DFT results

r²SCAN with HSE06 band edges predicts that the Br_F defect in orthorhombic yttrium fluoride (Pnma) (Wyckoff 4c, local environment 3 × Y and 8 × F, avg. neighbor distance 2.63 Å) has a zero-phonon line (ZPL) for electron capture at q = +1 of 7.57 eV, a lattice relaxation energy for electron capture by the +1 charge state of 1.31 eV, an average phonon energy ⟨ħω⟩ for electron trapping at a defect of charge +1 of 47 meV, a lower bound to the Huang-Rhys S factor for electron capture at a centre in charge state +1 of 28.0, a classical electron capture barrier ΔEb (initial charge +1) of 7.47 eV and a FWHM at 300 K of the luminescence from electron capture by a centre of charge +1 of 0.69 eV.
r²SCAN+rVV10//rev-vdW-DF2 gives AlI3 adsorbed on the Al-terminated Al3Ti(110) surface pre-covered by 15.0 F nm⁻² (slab area 1.4 × 10⁻¹⁴ cm² per cell) (remark: the same calculation in rev-vdW-DF2 missed its lab check on clean surfaces; the surface itself rearranges; it may split as it lands; an adsorbed state may be short-lived; the layer has a lower arrangement that the search missed; may include a further rebuilding of the surface; it binds differently on the clean surface) a change in adsorption energy relative to the clean surface (positive = weaker binding) of 1.07 eV.
HSE06 hybrid DFT gives an O atom (bonded to 3 Hf at 2.00 to 2.22 Å; 4.5 Å into the amorphous HfO2 from the SiO2/HfO2 interface nearest the channel's upper face) in a stack of HfO2/SiO2/Si0.5Ge0.5(001) (channel strained to Si) (remark: one small model of the interface; the alloy is an ordered stand-in) a ground-state intrinsic atomic orbital (IAO) charge on the oxygen atom of -0.74 e.
r2SCAN meta-GGA gives H diffusion along the Σ9 (221)[1-10] STGB in fcc Ir (remark: this method missed its lab check) an energy barrier for interstitial hydrogen migration parallel to [1-10] of 0.20 eV and an energy barrier for interstitial hydrogen migration parallel to [11-4] of 0.94 eV.
LAK ΔSCF on r²SCAN geometries predicts that an O atom (of a hydroxyl; neighbours Zn at 1.96 Å (which has 4 O), Zn at 2.01 Å (4 O), In at 2.28 Å (6 O); H at 0.981 Å; 0.98 Å from the defect) at interstitial H (charge +1; as a hydroxyl; nearest metals Zn at 2.5 Å, Zn at 2.5 Å, Ga at 2.5 Å, In at 2.7 Å and In at 3.2 Å) in amorphous oxide with a metal composition of In:Ga:Zn = 2:1:2 (remark: a learned potential made the glass; without the cell's charged background, about 0.2 eV higher per unit of positive charge) has an O 1s core-level binding energy shift relative to the O average in the defect-free film of 2.01 eV.
PBEsol ΔSCF on r²SCAN geometries predicts that the (C_O–W_Hf) defect complex in baddeleyite-type hafnium oxide (charge +2, on the O site with 3 Hf at 2.04 to 2.14 Å, atom: O with 1 C at 1.48 Å, 1 W at 2.14 Å and 2 Hf at 2.23 to 2.24 Å, 1.5 Å from the defect) (remark: such values missed their lab check) has an O 1s XPS chemical shift vs. the equivalent site in the defect-free crystal of 2.56 eV and an O 1s BE shift referenced to the mean over O sites in the pristine host of 2.32 eV.
r²SCAN+rVV10 predicts that the etch step *MgCl + HCl(g) → *MgCl-Cl + H (on 1 O) (HCl splitting its H-Cl bond; once the site has reacted with 1 HCl) on adsorbate-free MgO(100) (simulation box with 1.41 nm² in-plane area) (remark: other bonds change too) has a ZPE correction to the reaction energy (separated reactants → product) of 0.12 eV.
r²SCAN+rVV10 gives an NbOI2-type monolayer of NbOFCl (Cl and F on alternate bridges, with the metals paired across Cl) (uniform polarization reversal at fixed lattice, s is the path length over all atoms) (remark: not checked against measurements) an energy with respect to the initial configuration at s = 0.04 Å of 2.0 meV per 8-atom cell, an energy with respect to the initial configuration at s = 0.08 Å of 6.6 meV per 8-atom cell, an energy with respect to the initial configuration at s = 0.12 Å of 10.3 meV per 8-atom cell, an energy with respect to the initial configuration at s = 0.2 Å of 0.2 meV per 8-atom cell and an energy with respect to the initial configuration at s = 0.26 Å of -4.7 meV per 8-atom cell.
rev-vdW-DF2 predicts that the band of the symmetric Ge-O stretch of OH bonded to Ge (one mode per cell) at the reacting site before the step Ge-O-H* + HfCl4 → Ge-O-HfCl3* + HCl (earlier: GeCl4 binds at O-H and loses Cl as HCl, then H2O replaces the grafted group's Cl with OH, releasing HCl (three times)) on α-cristobalite SiO2(101) with 4.9 single silanols per nm² (1.6 nm² cell) (remark: not checked against measurements; less sure, as it couples to atoms that were held) has a surface-normal component of the infrared intensity per cell of 1.6 km/mol.
r²SCAN+rVV10 on rev-vdW-DF2 geometries predicts that an ordered monolayer of the phosphonic acid C12H24F3O3P (R-PO(OH)2 → RPO3H* + ½ H2, R = 12,12,12-trifluorododecyl) on bare Co(0001) (3.17 molecules per nm², 1 per cell) (remark: this kind of calculation missed its lab check; such changes were mostly too negative) has a ΔΦ of -0.32 eV.
LC-ωPBE + transition-state theory with a kT/h prefactor gives a Ga DB backed by three As atoms near the In0.5Ga0.5As(110)/Al2O3 interface (1.2 Å into the In0.5Ga0.5As from interface 1, the upper (110) face of In0.5Ga0.5As against Al2O3, total charge 0, reaction: Ga• + NH3 → Ga-NH2 + H) (remark: one path at one site in one model; the dangling bond's spin starts on another atom; the released atom ends up bonded, not free; not checked against measurements) a log10 of the ZPE-corrected forward rate constant in s⁻¹ at 125 °C of -1.0, a log10 of the ZPE-corrected forward rate constant in s⁻¹ at 400 °C of 4.9, a log10 kr (s⁻¹, ZPE-corrected, T = 125 °C) of -10.1 and a log10 kr (s⁻¹, ZPE-corrected, T = 400 °C) of -0.5.
r²SCAN-D4/SMD//B3LYP-D4 gives the aqueous conversion of Si(CH3)3(NHSiF3) and H3PO4 into Si(CH3)3(NH2) and SiF3(OP(O)(OH)2) (1 M undissociated species in pure water, implicit solvent only) (remark: checked against only a few measurements) a reaction free energy at 25 °C of 2.7 kJ/mol.
r2SCAN meta-GGA predicts that a Zn atom (bonded to 4 O; 4.00 Å from the defect) at an O vacancy holding one H (charge +1; as H on metal; the missing O was bonded to 4 In; nearest metals In at 2.1 Å, In at 2.2 Å, In at 2.4 Å, In at 2.8 Å and Zn at 3.7 Å) in amorphous ternary oxide containing indium and zinc in a mole ratio of 2 to 1 (remark: such values missed their lab check; a learned potential made the glass; the structure isn't a minimum in HSE06) has a nuclear quadrupole coupling constant C_Q of ⁶⁷Zn of 21.3 MHz and an electric-field-gradient (EFG) asymmetry η of 0.32.
r²SCAN+rVV10 gives a 3-atom Co cluster on the bare, p(2×2)-reconstructed Ge(100) surface with buckled dimers (lowest-energy motif found, surface reactions not excluded) (remark: this method missed its lab check; an atom lies within the surface; it reacts with the surface, and a lower structure may well be missing; the reference is hcp Co, though this method puts fcc lower) a formation energy per metal atom (reference: bulk metal) of 0.68 eV.
HSE06 on r²SCAN geometries predicts that a Ga atom (bonded to 4 O; 3.59 Å from the defect) at an O vacancy holding one H (charge +1; as H on metal; the missing O was bonded to 3 Ga; nearest metals Ga at 1.8 Å, Ga at 2.2 Å, Ga at 2.3 Å, Ga at 3.1 Å and Ga at 3.6 Å) in amorphous Ga2O3 (remark: such values missed their lab check; a learned potential made the glass) has a ⁷¹Ga quadrupolar coupling constant C_Q of 20.0 MHz.
HSE06-D3(BJ)//r²SCAN+rVV10 predicts that the ligand transfer F* + TiCl4 → Cl* + TiFCl3, which hands Cl to a top Y atom (originally bonded to 3 O and 3 F) on fluorinated bixbyite Y2O3(111) with 3.1 F/nm² (periodic surface cell, 1.94 nm² in area) (remark: r2SCAN+rVV10 missed its lab check on barriers; the products lie above the transition state; the reagent may bind far more strongly at the surface's O; the saddle covers only part of the step) has an activation energy from the adsorbed state of 1.09 eV.
HSE06 hybrid DFT predicts that an O atom (bonded to 3 Al at 1.76 to 1.79 Å; 4.6 Å from the defect's centre; 3.4 Å into the amorphous Al2O3 from the interface) at an O vacancy (charge 0; 5.1 Å into the amorphous Al2O3 from the interface) in a stack of non-crystalline HfO2 layer over a non-crystalline Al2O3 underlayer (remark: one small model of the interface) has a ground-state intrinsic atomic orbital (IAO) charge on the oxygen atom of -0.91 e.
transition-state theory on HSE06-D3(BJ)//r²SCAN+rVV10 gives the ligand transfer O* + SO2Cl2 → O-SO2Cl* + Cl*, which hands Cl to a top W atom (originally bonded to 5 O) on WO3(001) (monoclinic phase, bare surface) (periodic surface cell, 1.08 nm² in area) (remark: not checked against measurements) a log10 of the rate per empty site in s⁻¹ for gas-phase reactant at 1 Torr crossing the barrier at 150 °C of -18.6, a log10 of the rate per empty site in s⁻¹ for gas-phase reactant at 1 Torr crossing the barrier at 250 °C of -15.0, a log10 of the rate per empty site in s⁻¹ for gas-phase reactant at 1 Torr crossing the barrier at 350 °C of -12.5, a log10 of the first-order rate constant in s⁻¹ for reaction of the adsorbed reactant at 150 °C of -15.9, a log10 of the first-order rate constant in s⁻¹ for reaction of the adsorbed reactant at 250 °C of -10.5 and a log10 of the first-order rate constant in s⁻¹ for reaction of the adsorbed reactant at 350 °C of -6.8.
TASK gives N on O's site near the interface of amorphous HfO2 on amorphous InGaZn4O7 (2.8 Å into the amorphous HfO2 from interface 2, at a site bonded to 3 Hf + 1 Zn) (remark: one site in one model; includes a wider rearrangement of the stack; not converged with the cell's size; the same calculation in HSE06 missed its lab check) an effective correlation energy U (negative for negative-U behavior), charge state +4 of -0.27 eV, an effective correlation energy U (negative for negative-U behavior), charge state +3 of -0.25 eV, an effective correlation energy U (negative for negative-U behavior), charge state +2 of 0.38 eV, an effective correlation energy U (negative for negative-U behavior), charge state +1 of 0.47 eV and an effective correlation energy U (negative for negative-U behavior), charge state 0 of -0.72 eV.
r2SCAN meta-GGA gives the (Ga_Al–Va_O) defect complex in theta-alumina (most favourable atomic arrangement for each defect charge) (remark: not checked against measurements) a relaxation volume at charge -2, Fermi level at the top of the valence band of 9.6 Å3, a relaxation volume at charge -2, Fermi level at the bottom of the conduction band of -4.8 Å3, a formation energy shift per percent of tensile biaxial (001) strain, q = -2, at EF = EV of -139 meV/% and a first derivative of the defect formation energy with respect to tensile strain, [100] uniaxial stress, q = -2, Fermi level pinned at the top of the valence band of -41 meV/%.
TASK gives F on N's site near the interface of Al2O3 on GaN(0001) (0.4 Å into the GaN from interface 1, the Ga face, (0001), of GaN against Al2O3) (remark: one site in one model; one charge is only metastable; includes a wider rearrangement of the stack; the same calculation in HSE06 missed its lab check) a (0/-1) charge transition level above the VBM of GaN of 3.27 eV.
HSE06 hybrid DFT predicts that Au on Ce's site in ceria (CeO2) (Fm-3m) has a distance between Au and its nearest neighbor O in the +1 charge state of 2.05 Å, a Δr(Au) from the lattice site, q = +1 of 0.00 Å, a distance between Au and its nearest neighbor O in the -1 charge state of 1.97 Å, a Δr(Au) from the lattice site, q = -1 of 1.17 Å, a distance between Au and its nearest neighbor O in the -3 charge state of 2.56 Å and a Δr(Au) from the lattice site, q = -3 of 0.01 Å.
LAK on r²SCAN geometries gives a Ga atom (bonded to 4 O; 3.19 Å from the defect) at an O vacancy (charge +2; the missing O was bonded to 3 Ga; nearest metals Ga at 1.9 Å, Ga at 1.9 Å, Ga at 2.1 Å, Ga at 3.2 Å and Zn at 3.5 Å) in amorphous ternary oxide containing gallium and zinc in a mole ratio of 2 to 1 (remark: such values missed their lab check; a learned potential made the glass; includes a lasting rearrangement of the glass) a ⁷¹Ga quadrupolar coupling constant C_Q of 19.2 MHz.
r2SCAN meta-GGA gives an O atom (bonded to 1 Ga and 2 Zn; 3.81 Å from the defect) at interstitial H (charge +1; as a hydroxyl; nearest metals Ga at 2.4 Å, Zn at 2.6 Å, Ga at 3.2 Å, Zn at 3.4 Å and Zn at 3.6 Å) in amorphous ternary oxide containing gallium and zinc in a mole ratio of 1 to 1 (remark: such values missed their lab check; a learned potential made the glass; includes a lasting rearrangement of the glass) a ¹⁷O NMR quadrupolar coupling parameter C_Q of 5.14 MHz and an electric-field-gradient (EFG) asymmetry η of 0.64.